{"formula": "stannite Cu2BeSnS4", "xc": "r²SCAN", "net magnetic moment [μB per atom]": 0.00}
{"formula": "YOI", "sg": "Pnma", "xc": "r²SCAN+rVV10", "net magnetic moment [μB per atom]": 0.00}
{"formula": "K2HgZn2GeTe6", "sg": "C2/c", "xc": "r²SCAN", "net magnetic moment [μB per atom]": 0.00}
{"formula": "PtAuTe4", "sg": "C2/m", "xc": "r²SCAN+rVV10", "net magnetic moment [μB per atom]": 0.00}
{"formula": "GeSe", "sg": "P63mc", "xc": "HSEsol", "net magnetic moment [μB per atom]": 0.00}
{"formula": "MgTiTaN3", "sg": "P-6m2", "xc": "r²SCAN", "net magnetic moment [μB per atom]": 0.00}
{"formula": "Lu3YO6", "sg": "Ia-3", "xc": "r²SCAN", "net magnetic moment [μB per atom]": 0.00}
{"formula": "CdSb2Br2", "sg": "R-3m", "xc": "r²SCAN+D4", "net magnetic moment [μB per atom]": 0.00}
{"formula": "LiCu4Sn", "sg": "F-43m", "xc": "r²SCAN", "net magnetic moment [μB per atom]": 0.00}
{"formula": "ScTi4C4O", "sg": "P4/nmm", "xc": "r²SCAN", "net magnetic moment [μB per atom]": 0.00}
{"formula": "Hf2BBi", "sg": "P63/mmc", "xc": "r²SCAN+rVV10", "net magnetic moment [μB per atom]": 0.00}
{"formula": "HgZnTe2", "sg": "Pna21", "xc": "r²SCAN", "net magnetic moment [μB per atom]": 0.00}
{"formula": "Al2Si", "sg": "P63/mmc", "xc": "r²SCAN", "net magnetic moment [μB per atom]": 0.00}
{"formula": "Nb6AuIn", "sg": "Pm-3", "xc": "r²SCAN", "net magnetic moment [μB per atom]": 0.00}
{"formula": "cubic GeTe", "sg": "Fm-3m", "xc": "HSEsol", "net magnetic moment [μB per atom]": 0.00}
{"formula": "shandite-type Pd3Pb2S2", "xc": "r²SCAN", "net magnetic moment [μB per atom]": 0.00}